Simulation summary

According to r2SCAN, rhombohedral NiFeZr2Sb2 (R3m) has a largest squared electromechanical coupling factor for thickness-shear vibration of 1.3 %, a maximum clamped-film piezoelectric constant e_31,f of 0.68 C/m2 and a (e_31,f²/ε)_max of 1.8 GPa.